First-principles data

Within PET-MAD-S 1.6 (machine-learned potential), a (0 0 1)-oriented surface of TiMo (space group No. 11) (10.1-Å-thick slab) is found to have a surface energy σ of 2.65 J/m².
Within BLYP, the (11-20) surface of Na3ClI2 (space group P-3m1) (4.4 Å film) (remark: doubtful: it includes the strain energy of another functional's geometry) is found to have a surface energy σ of 0.11 J/m².